We ran HSE06+D3(BJ) on TaPtSe3Te in Cm (-2.4% biaxial strain in the (100) plane) and found that its computed E_gap is 0.0 eV.
When Ti2Cr3Mo in R-3m is calculated with HSEsol, the computed E_gap is 0.0 eV.
We ran PBEsol on SnSi4GeC4 in Cm and found that its computed E_gap is 0.0 eV.
When Br2Cl4HfK2 in I4/m, No. 87 is calculated with HSE06, the computed E_gap is 5.0 eV.
We ran rev-vdW-DF2 on ZrSSe in P3m1 (+1% biaxial strain in the (0001) plane) and found that its computed E_gap is 0.6 eV. As measured, ZrSSe (P-3m1) has a band gap of 1.46 eV (single crystal, n-type, approximate).
When InSiTe3 in C2/m is calculated with HSE06, the computed E_gap is 1.1 eV.
When AsB2N in Pmn21, No. 31 is calculated with WC, the computed E_gap is 0.0 eV.
When Sr6S5 in C2/m is calculated with HSE06, the computed E_gap is 0.7 eV.